{"formula": "a 2-atom Rh cluster on a free monolayer of MoS2, with one top S in 16 missing", "case": "lowest form found, unreacted with the surface", "xc": "r²SCAN+rVV10", "remark": "this method missed its lab check", "E_form per atom (vs. bulk metal) [eV]": 1.67, "cohesive energy per atom of the adsorbed cluster, including its bonding to the surface, vs. free atoms (positive = bound) [eV]": 4.12}
{"formula": "a 5-atom Ru cluster on hydroxylated α-Al2O3(0001), with 15.3 bridging OH per nm²", "case": "lowest form found, unreacted with the surface", "xc": "PBEsol", "remark": "the same calculation in r2SCAN+rVV10 missed its lab check", "E_form per atom (vs. bulk metal) [eV]": 3.36, "cohesive energy per atom of the adsorbed cluster, including its bonding to the surface, vs. free atoms (positive = bound) [eV]": 4.41, "E_3 + E_2 − E_N (adsorbed clusters, N the total number of atoms) [eV]": 5.67}
{"formula": "a 3-atom Ru cluster on bare monoclinic ZrO2(-111)", "case": "lowest form found, unreacted with the surface", "xc": "rev-vdW-DF2", "remark": "the same calculation in r2SCAN+rVV10 missed its lab check; the flat form isn't level", "E_form per atom (vs. bulk metal) [eV]": 2.97, "cohesive energy per atom of the adsorbed cluster, including its bonding to the surface, vs. free atoms (positive = bound) [eV]": 4.19}
{"formula": "a 6-atom Pt cluster on TiN(111), with a full layer of NH in the places of the next N", "case": "lowest form found, unreacted with the surface", "xc": "r²SCAN+rVV10", "remark": "this method missed its lab check; a larger cell may hold a lower, longer shape; an idealized termination", "E_form per atom (vs. bulk metal) [eV]": 2.16, "cohesive energy per atom of the adsorbed cluster, including its bonding to the surface, vs. free atoms (positive = bound) [eV]": 3.95}
{"formula": "cluster of 6 Co atoms on a 1L h-BN sheet", "case": "lowest form found, unreacted with the surface", "xc": "r²SCAN+rVV10", "remark": "this method missed its lab check; the reference is hcp Co, though this method puts fcc lower", "E_form per atom (vs. bulk metal) [eV]": 2.29}
{"formula": "Co_3/β-Si3N4(0001) (bare surface)", "case": "lowest form found, unreacted with the surface", "xc": "r²SCAN+rVV10", "remark": "this method missed its lab check; a much lower form may have been missed; the surface is metastable, as it has a lower form; the reference is hcp Co, though this method puts fcc lower", "E_form per atom (vs. bulk metal) [eV]": 0.35}
{"formula": "2-atom Cu cluster on bare C54-TiSi2(001)", "case": "lowest form found, including any reaction with the surface", "xc": "PBEsol", "remark": "the same calculation in r2SCAN+rVV10 missed its lab check; it reacts with the surface, and a lower structure may well be missing; the thin slab distorts; the surface is metastable, as it has a lower form", "E_form per atom (vs. bulk metal) [eV]": 0.16, "cohesive energy per atom of the adsorbed cluster, including its bonding to the surface, vs. free atoms (positive = bound) [eV]": 3.92}
{"formula": "W_3 cluster supported on a WSe2 monolayer", "case": "lowest form found, unreacted with the surface", "xc": "rev-vdW-DF2", "remark": "the same calculation in r2SCAN+rVV10 missed its lab check", "E_form per atom (vs. bulk metal) [eV]": 4.44, "cohesive energy per atom of the adsorbed cluster, including its bonding to the surface, vs. free atoms (positive = bound) [eV]": 4.29}
{"formula": "cluster of 2 Cu atoms on Si(100)-(2×1) whose dimers each bear one OH group and one H atom, with the OH groups confined to one side of the row", "case": "lowest form found, unreacted with the surface", "xc": "rev-vdW-DF2", "remark": "the same calculation in r2SCAN+rVV10 missed its lab check; an atom lies within the surface", "E_form per atom (vs. bulk metal) [eV]": 1.38, "cohesive energy per atom of the adsorbed cluster, including its bonding to the surface, vs. free atoms (positive = bound) [eV]": 2.22}
{"formula": "4-atom cobalt cluster on oxygen-covered Ru(0001) (1/4 monolayer, hcp hollows, 2×2)", "case": "lowest form found, unreacted with the surface", "xc": "r²SCAN+rVV10", "remark": "this method missed its lab check; a larger cell may hold a lower, longer shape; rests on an intact structure that is metastable against reacting with the surface; the slab's magnetism may be an artefact; the reference is hcp Co, though this method puts fcc lower", "E_form per atom (vs. bulk metal) [eV]": 0.89}
{"formula": "W_4 on ML 1T-PtSe2", "case": "lowest form found, unreacted with the surface", "xc": "rev-vdW-DF2", "remark": "the same calculation in r2SCAN+rVV10 missed its lab check; rests on an intact structure that is metastable against reacting with the surface", "E_form per atom (vs. bulk metal) [eV]": 3.36, "cohesive energy per atom of the adsorbed cluster, including its bonding to the surface, vs. free atoms (positive = bound) [eV]": 5.37, "E_2 + E_2 − E_N (adsorbed clusters, N the total number of atoms) [eV]": 5.33}
{"formula": "AlN(10-10)-supported Pd_6 cluster (bare support)", "case": "lowest form found, unreacted with the surface", "xc": "r²SCAN+rVV10", "remark": "this method missed its lab check; a larger cell may hold a lower, longer shape; this method wrongly makes the bulk metal magnetic", "E_form per atom (vs. bulk metal) [eV]": 0.82}
{"formula": "Ni 6-atom cluster on α-cristobalite SiO2(101) with 4.9 F per square nanometre", "case": "lowest form found, unreacted with the surface", "xc": "PBEsol", "remark": "the same calculation in r2SCAN+rVV10 missed its lab check; rests on an intact structure that is metastable against reacting with the surface", "E_form per atom (vs. bulk metal) [eV]": 2.35, "cohesive energy per atom of the adsorbed cluster, including its bonding to the surface, vs. free atoms (positive = bound) [eV]": 3.11, "E_4 + E_2 − E_N (adsorbed clusters, N the total number of atoms) [eV]": 3.25, "E_3 + E_3 − E_N (adsorbed clusters, N the total number of atoms) [eV]": 3.19}
{"formula": "a 4-atom Pt cluster on bare cubic TaN(100), distorted", "case": "lowest form found, unreacted with the surface", "xc": "r²SCAN+rVV10", "remark": "this method missed its lab check; rests on an intact structure that is metastable against reacting with the surface; the slab's magnetism may be an artefact; a soft, vacancy-free slab, unlike the real crystal", "E_form per atom (vs. bulk metal) [eV]": 0.47, "cohesive energy per atom of the adsorbed cluster, including its bonding to the surface, vs. free atoms (positive = bound) [eV]": 5.64, "E_2 + E_2 − E_N (adsorbed clusters, N the total number of atoms) [eV]": 1.28}
{"formula": "Ni_5 on clean monoclinic HfO2(-111)", "case": "lowest form found, unreacted with the surface", "xc": "rev-vdW-DF2", "remark": "the same calculation in r2SCAN+rVV10 missed its lab check", "E_form per atom (vs. bulk metal) [eV]": 1.44, "E_3 + E_2 − E_N (adsorbed clusters, N the total number of atoms) [eV]": 2.26}
{"formula": "RuO2(110)-supported Co_3 cluster (bare support)", "case": "lowest form found, unreacted with the surface", "xc": "r²SCAN+rVV10", "remark": "this method missed its lab check; rests on an intact structure that is metastable against reacting with the surface; the slab's magnetism may be an artefact; the reference is hcp Co, though this method puts fcc lower", "E_form per atom (vs. bulk metal) [eV]": 0.96}
{"formula": "Co3 cluster on Al(111)", "case": "lowest form found, unreacted with the surface", "xc": "r²SCAN+rVV10", "remark": "this method missed its lab check; rests on an intact structure that is metastable against reacting with the surface; the reference is hcp Co, though this method puts fcc lower", "E_form per atom (vs. bulk metal) [eV]": 1.15}
{"formula": "NiAl(110)-supported Co_5 cluster (bare support)", "case": "lowest form found, unreacted with the surface", "xc": "r²SCAN+rVV10", "remark": "this method missed its lab check; the reference is hcp Co, though this method puts fcc lower", "E_form per atom (vs. bulk metal) [eV]": 1.00}